- phosphosilicate glass with one P to eight Si (modelled as Si32P4O74), one Kr atom, at one cell's bottleneck, in a ring of 9 Si, 1 P and 10 O atoms, centred 2.29 Å from the nearest atom of the undisturbed glass, closest contact Kr to O 2.78 Å: PBE0-D3(BJ) on r²SCAN+rVV10 geometries (remark: not checked against measurements; the glass is a bond-switching model) barrier to permeation (highest point of the easiest path through the glass, relative to the free gas) 1.52 eV, barrier to diffusion (highest point of the easiest path through the glass, relative to the lowest site) 1.47 eV
- polar orthorhombic (Pca21) ZrO2 with Ba on 3.12% of the cation sites and compensating vacancies on 1.56% of the O sites, (001) film at +2% biaxial strain, one quasi-random Zr31BaO63 cell, uniform polarization reversal with the polar and spacer layers swapping roles: LDA (remark: not checked against measurements) energy of the reversed state relative to the start, with the dopants left in place 21.2 meV per formula unit, spontaneous polarization (half the charge switched along c) 45.4 μC/cm²
- gaseous CF3OCF=CF2, name: perfluoro(methyl vinyl ether): B2GP-PLYP-D3(BJ)//ωB97X-D3(BJ) vertical ionization energy 10.56 eV, adiabatic ionization energy 9.49 eV, adiabatic electron affinity 0.29 eV
- amorphous SiO2 with one OH group to six Si (modelled as Si36O75H6), reaction Si-OH + HF → Si-F + H2O of one molecule with one Si-OH bond, at one 1.62 Å bond picked for a low transition state, with the attacked Si bonded to 4 O, and the leaving O to 1 H and 1 Si at an angle of 118° to the bond: transition-state theory on r²SCAN+rVV10 (remark: not checked against measurements; the glass is a bond-switching model; may be several orders of magnitude too high; the highest of 2 saddles; no tunnelling or back reaction) log10 of the rate constant in s⁻¹ (once the molecule is beside the bond, 25 °C) -2.4, log10 of the rate per bond in s⁻¹ (in equilibrium with the gas at 1 bar, 25 °C) -2.4